Calculated properties

Formula	Symmetry	Case	Theory	Result
Ti3RhZn2	P4mm	(110) surface, 4.4 Å film	r²SCAN	mean nearest-neighbour distance 2.537 Å; distance between the top and bottom atomic planes of the slab 2.890 Å; shortest interatomic distance 2.399 Å
CaPd3Au2 intermetallic	P6/mmm	Sr substituting for Ca, sublattice concentration 1/6	PBEsol	density of electronic states g(E) within roughly 0.4 eV on either side of the Fermi level 0.574 states/eV per atom
Pd3In intermetallic	P63/mmc	neutral vacant Pd site, 24-atom supercell, Pd-rich conditions	r²SCAN	defect formation enthalpy ΔHf 1.1 eV
HfTi2Te5Se	Cc	-	r²SCAN+D3(BJ)	mean interatomic distance between selenium and its 3 nearest neighbouring atoms 2.583 Å; mean interatomic distance between tellurium and its 3 nearest neighbouring atoms 2.805 Å
TaNbPt4	Cmmm	-	r²SCAN	density of electronic states g(E) within roughly 0.4 eV on either side of the Fermi level 0.389 states/eV per atom; energy of mixing ΔE_mix (reference states: TaPt2 and NbPt2, both in space group I4/mmm) 0.010 meV atom⁻¹
Sc6PtCu5 intermetallic	Cmmm	neutral Pt antisite on the Cu site (site 1 of 3), 36-atom simulation cell	HSE03	density of electronic states g(E) within roughly 0.4 eV on either side of the Fermi level 0.544 states/eV per atom
Mo3VTe8 (molybdenum vanadium telluride)	Pmm2	Bi substituting for Te (site 2 of 4), sublattice concentration 1/16	rVV10	density of electronic states g(E) within roughly 0.4 eV on either side of the Fermi level 0.583 states/eV per atom; spin polarisation of the electronic states near the Fermi level -6.93 %; net spin magnetization integrated over the cell 1.068 μB; largest local magnetic moment (spin contribution) 0.572 μB
MgS (magnesium sulfide)	Pmmn	Bi substituting for Mg (site 2 of 2), sublattice concentration 1/24	PBEsol	net spin magnetization integrated over the cell 1 μB
Ba2Ga3Sn intermetallic	Pmm2	Zn substituting for Sn, sublattice concentration 1/4	HSEsol	density of electronic states g(E) within roughly 0.4 eV on either side of the Fermi level 0.421 states/eV per atom
Sc4Pt2AuAg intermetallic	R-3m	-	HSE06	density of electronic states g(E) within roughly 0.4 eV on either side of the Fermi level 0.499 states/eV per atom
Pt3ZnPb2 intermetallic	Cmcm	-	r²SCAN	compression modulus 112 GPa
Hf6PtTe2 (hafnium platinum telluride)	P-62m	(10-10) facet, 13.2 Å slab	r²SCAN	density of electronic states g(E) within roughly 0.2 eV on either side of the Fermi level 0.806 states/eV per atom